Calculated properties

monoclinic K4W2O6S2·3H2O (C2/c, no. 15); r²SCAN shifted to the HSE06 gap; n(589 nm, E ⊥ ab): 1.72; refractive index n_a at 589 nm: 1.79; refractive index n_b at 589 nm: 1.81
orthorhombic SrLaCuTe2S (Cmcm, no. 63); r²SCAN+rVV10 shifted to the HSE06 gap; refractive index n_a at 589 nm: 3.21; refractive index n_b at 589 nm: 3.37; refractive index n_c at 589 nm: 3.13